Computed values

A platinum dopant on a zinc site in GaInO4Zn (R3m) (ordered model, charge +2, 2 unpaired electrons, no free-carrier scattering, 1e20 defects/cm³, 300 K, relaxation-time approximation) was studied in PBEsol (partly with r²SCAN force constants) + T-matrix and Boltzmann transport (remark: the same calculation in r2SCAN missed its lab check on dopants that give free carriers; the defect's scattering is probably a little low; leaves out scattering by the defect's spin or reorientation; the real, disordered material conducts heat much less well), where its phonon frequency at 50% cumulative lattice thermal conductivity equals 1.8 THz and its MFP below which phonons contribute 50% of the lattice thermal conductivity equals 110 nm. Cl on As's site in zinc-blende InAs (F-43m) (charge +2, no free-carrier scattering, 1e20 defects/cm³, 300 K, relaxation-time approximation) was studied in HSE06 (partly with r²SCAN force constants) + T-matrix and Boltzmann transport (remark: the same calculation in r2SCAN missed its lab check on dopants that give free carriers; the defect's scattering is probably a little low), where its phonon frequency at 50% cumulative lattice thermal conductivity equals 0.78 THz and its MFP below which phonons contribute 50% of the lattice thermal conductivity equals 330 nm. A boron dopant on a hafnium site in m-HfO2 (charge -1, B relaxed off the site, like an interstitial beside a vacancy, no free-carrier scattering, 1e20 defects/cm³, 300 K, relaxation-time approximation) was studied in r²SCAN + T-matrix and Boltzmann transport (remark: this method missed its lab check on dopants that give free carriers; the defect's scattering is probably a little low; the host's anharmonic force constants fit less well than usual), where its phonon frequency at 50% cumulative lattice thermal conductivity equals 2.1 THz and its MFP below which phonons contribute 50% of the lattice thermal conductivity equals 32 nm. Within HSE06 (partly with r²SCAN force constants) + T-matrix and Boltzmann transport, the chromium interstitial in zinc-blende AsB (neutral, 1e20 defects/cm³, 300 K, relaxation-time approximation) (remark: the same calculation in r2SCAN missed its lab check; from a small supercell, whose images affect the defect strongly) is found to have a phonon frequency at 50% cumulative lattice thermal conductivity of 1.8 THz and a MFP below which phonons contribute 50% of the lattice thermal conductivity of 1200 nm. A substitutional gold atom in diamond (C) (neutral, 3 unpaired electrons, 1e20 defects/cm³, 300 K, relaxation-time approximation) was studied in PBEsol (partly with r²SCAN force constants) + T-matrix and Boltzmann transport (remark: the same calculation in r2SCAN missed its lab check; leaves out scattering by the defect's spin or reorientation; from a small supercell, whose images affect the defect strongly), where its phonon frequency at 50% cumulative lattice thermal conductivity equals 13 THz and its MFP below which phonons contribute 50% of the lattice thermal conductivity equals 140 nm. Within PBEsol (partly with r²SCAN force constants) + T-matrix and Boltzmann transport, a nitrogen dopant on a germanium site in zinc-blende Ge0.5Si0.5 (F-43m) (ordered model, neutral, 1 unpaired electron, N relaxed off the site, 1e20 defects/cm³, 300 K, relaxation-time approximation) (remark: the same calculation in r2SCAN missed its lab check; leaves out scattering by the defect's spin or reorientation; from a small supercell, whose images affect the defect strongly; the real, disordered material conducts heat much less well) is found to have a phonon frequency at 50% cumulative lattice thermal conductivity of 1.2 THz and a MFP below which phonons contribute 50% of the lattice thermal conductivity of 910 nm. Within r²SCAN + T-matrix and Boltzmann transport, a substitutional gold atom in Ge (charge -1, no free-carrier scattering, 1e20 defects/cm³, 300 K, relaxation-time approximation) (remark: this method missed its lab check on dopants that give free carriers; rough, as its electronic state depends on the k-points; sensitive to a small gap between the defect's levels) is found to have a phonon frequency at 50% cumulative lattice thermal conductivity of 1.7 THz and a MFP below which phonons contribute 50% of the lattice thermal conductivity of 82 nm. Within HSE06 (partly with r²SCAN force constants) + T-matrix and Boltzmann transport, Ni on Ga's site in wurtzite GaN (P63mc) (neutral, 3 unpaired electrons, 1e20 defects/cm³, 300 K, relaxation-time approximation) (remark: the same calculation in r2SCAN missed its lab check; leaves out scattering by the defect's spin or reorientation) is found to have a phonon frequency at 50% cumulative lattice thermal conductivity of 3.1 THz and a MFP below which phonons contribute 50% of the lattice thermal conductivity of 470 nm. Within r²SCAN + T-matrix and Boltzmann transport, a hafnium dopant on a carbon site in zinc-blende CSi (neutral, Hf relaxed off the site, like an interstitial beside a vacancy, 1e20 defects/cm³, 300 K, relaxation-time approximation) (remark: this method missed its lab check; may not be converged in the phonon mesh) is found to have a phonon frequency at 50% cumulative lattice thermal conductivity of 1.9 THz and a MFP below which phonons contribute 50% of the lattice thermal conductivity of 610 nm. A cadmium dopant on an aluminum site in AlN (charge -1, no free-carrier scattering, 1e20 defects/cm³, 300 K, relaxation-time approximation) was studied in HSE06 (partly with r²SCAN force constants) + T-matrix and Boltzmann transport (remark: the same calculation in r2SCAN missed its lab check on dopants that give free carriers; the defect's scattering is probably a little low; from a small supercell, whose images affect the defect strongly), where its phonon frequency at 50% cumulative lattice thermal conductivity equals 6.2 THz and its MFP below which phonons contribute 50% of the lattice thermal conductivity equals 64 nm. A magnesium dopant on a gallium site in GaSb (charge -1, no free-carrier scattering, 1e20 defects/cm³, 300 K, relaxation-time approximation) was studied in PBEsol (partly with r²SCAN force constants) + T-matrix and Boltzmann transport (remark: the same calculation in r2SCAN missed its lab check on dopants that give free carriers; the defect's scattering is probably a little low; the host's gap nearly or wholly closes in this functional), where its phonon frequency at 50% cumulative lattice thermal conductivity equals 0.96 THz and its MFP below which phonons contribute 50% of the lattice thermal conductivity equals 330 nm. Within r²SCAN + T-matrix and Boltzmann transport, a copper dopant on a gallium site in GaP (charge -2, no free-carrier scattering, 1e20 defects/cm³, 300 K, relaxation-time approximation) (remark: this method missed its lab check on dopants that give free carriers; the defect's scattering is probably a little low; the change in the bonds probably reaches beyond the atoms calculated) is found to have a phonon frequency at 50% cumulative lattice thermal conductivity of 2.0 THz and a MFP below which phonons contribute 50% of the lattice thermal conductivity of 740 nm.